r2SCAN+rVV10 gives P6/mmm ScB2(10-11) on Ccce AuSn4(010) an ideal work of separation of 1.75 J/m^2, a d_min (film–substrate) of 2.34 Å and a Φ(film) − Φ(substrate) of -0.575 eV. r2SCAN+rVV10 gives face-centered cubic Pd(100) deposited on tetragonal PdHg(111) an ideal work of separation of 2.89 J/m^2, a d_min (film–substrate) of 2.60 Å and a Φ(film) − Φ(substrate) of 0.624 eV.